We ran HSE06 on r2SCAN geometries (VASP) on Ca on Al's site at the intrinsic stacking fault on (111) in AlSb (F-43m) (charge -1, relative to its site in the bulk on the polar fault's lower-energy side) (remark: not checked against measurements; uncertain by about 0.005 eV from the potential step across the fault) and found that its E_site at d = 0.5 Å from the fault center (cation-face side, hexagonal layer) is -0.118 eV and its relative energy of the site in a hexagonally stacked layer 3.1 Å from the fault centre towards the anion-terminated face is -0.043 eV.
We ran PBE0-D3(BJ)//ωB97X-D3(BJ) on gaseous ZrCl3(OAc) (name: (acetato)trichlorozirconium) (remark: not checked against measurements) and found that its vertical IP is 10.92 eV, its AIE is 10.12 eV, its EA_vert is 0.88 eV, its adiabatic electron affinity (AEA) is 1.25 eV and its vertical detachment energy of the anion is 1.81 eV.
When Al adsorbed on free-standing single-layer GaS is calculated with rev-vdW-DF2, the favored charge state with the Fermi energy at the gap centre is 1 e.
When an antipolar Pbca Hf0.5Zr0.5O2 (001) slab in vacuum (6 cation layers) (indexed on a 10.0 × 5.2 × 5.1 Å cell, Hf and Zr in alternate planes, at -1.5% biaxial strain, bare) is calculated with r2SCAN+rVV10 (remark: not checked against measurements), the xx component of the bulk stress tensor at equal strain (x along the 5.16 Å in-plane cell vector, positive for tension) is -8.44 GPa, the in-plane stress perpendicular to the 5.16 Å cell edge in the bulk crystal at the same strain (tensile positive) is -7.07 GPa, the in-plane shear stress along the 5.16 Å cell axis (absolute value, bulk reference at the same strain) is 0.01 GPa, the surface stress f along the 5.16 Å cell axis (f > 0 for tension) is -0.69 N/m, the surface stress σ_s perpendicular to the 5.16 Å cell vector (negative if compressive) is 2.29 N/m and the magnitude of the shear component of the surface stress along the 5.16 Å axis is 0.01 N/m.
When the reaction AlMe3 → C3H8Al* + H* (by C-H scission; AlMe3 = trimethylaluminium) at a full inhibitor layer of acetic acid (bound by AcOH → C2H3O2* + ½ H2; 7.4 per nm²) on clean W(110) surface (1.48 nm² cell) is calculated with rev-vdW-DF2//r2SCAN+rVV10 (remark: not checked against measurements; the inhibitors move aside, over an unknown barrier), the E_TS − E(separated reactants) is 2.67 eV, the energy barrier with respect to the adsorbed state is 3.74 eV, the transition-state energy difference between the inhibited and uninhibited surfaces (inhibited − uninhibited, each at its best site) is 4.08 eV and the ΔE_rxn (separated reactants → adsorbed products) is 2.41 eV.
When ZrO2 in the antipolar Pbca structure with a cation-site Ce doping level of 6.25% (clamped to the polar phase's (001) plane at +1% biaxial strain, in its own lowest orientation, one quasi-random Zr30Ce2O64 cell) is calculated with DFT-PBEsol (remark: not checked against measurements), the total energy relative to the ferroelectric orthorhombic (Pca2_1) film is -8.8 meV per formula unit.
When the Fe(CO) + Cl channel of gas-phase FeCl(CO) dissociation is calculated with r2SCAN-D4//ωB97X-D3(BJ) (remark: not checked against measurements; a ground state's spin is unsure), the dissociation energy at 0 K is 4.86 eV.
We ran RPBE on rescaled r2SCAN geometries on a free-standing 0.43 nm diameter [110] nanowire of ZrN (Fm-3m) (4 atoms per repeat, as Zr2N2, 300 K, current along the wire) (remark: not checked against measurements) and found that its ballistic Landauer conductance at μ − E_F = -0.2 eV is 0.836 G₀, its ballistic Landauer conductance at μ − E_F = -0.1 eV is 0.0963 G₀, its ballistic Landauer conductance at μ − E_F = +0.1 eV is 0.0474 G₀ and its ballistic Landauer conductance at μ − E_F = +0.2 eV is 0.959 G₀.
When the reaction GeH4(g) + H* → GeH3* + H2(g) (exchange with a surface group; the molecule's Ge atom gives one of its own H atoms to the leaving group, and takes the surface's) at a surface Si atom at a step's edge on H-terminated Si(001)-(2×1) stepped surface whose SB step edges are not rebonded (4.73 nm² cell) is calculated with ωB97M-V//r2SCAN+rVV10 with a CCSD(T) cluster correction (remark: not checked against measurements; the saddle covers only part of the step), the activation energy with respect to the adsorbed reactant is 2.22 eV, the saddle-point energy relative to the separated reactants is 1.96 eV, the reverse activation energy from the adsorbed products is 2.17 eV and the effective energy barrier including the desorption step (largest climb from any state to any later state) is 2.22 eV.
We ran RPBE on pseudomorphic Re/Mo(110) (remark: the same calculation in r2SCAN+rVV10 missed its lab check on wetting) and found that its incremental formation energy per atom of layer 1 vs. unstrained bulk metal (negative values indicate wetting) is 0.19 eV, its film growth energy per atom for monolayer 2, referenced to the relaxed bulk metal is 0.19 eV, its film growth energy per atom for monolayer 3, referenced to the relaxed bulk metal is 0.22 eV, its excess surface energy of the monolayer-covered substrate over the bare substrate, bulk-metal reference is 0.42 J/m^2, its −E_ads per atom for the first monolayer, relative to free atoms (positive = bound) is 6.86 eV and its energy cost per atom of placing the first monolayer in the second layer, with the substrate's top layer above it is 0.09 eV.
When the etch step *MoO2F + *F → MoO2F2(g) (the Mo is an adatom, and takes F from the terrace) on Mo(110) with 3.6×10¹⁴ F/cm² on its terrace (1.12 nm² cell) is calculated with r2SCAN+rVV10 (remark: not checked against measurements), the E_des(product) is 4.37 eV and the desorption energy of the gas-phase product from its most stable adsorbed configuration found is 4.56 eV.
We ran hybrid DFT (HSE06) on Pca2₁ Hf0.5Zr0.5O2 with 12.5% Ce on the cation sites (stress-free, one quasi-random Hf14Zr14Ce4O64 cell) (remark: not checked against measurements) and found that its Hill-averaged bulk modulus is 208 GPa and its shear modulus (Voigt–Reuss–Hill average) is 103 GPa.